First-principles data

Crystal & Symmetry & System & Theory & Computed bandgap energy [eV] \\
\hline
monoclinic Ca₄Mg₂As₂BiSb & #8 & uniaxial [001] strain of +0.5% & PBE0 & 2.26 \\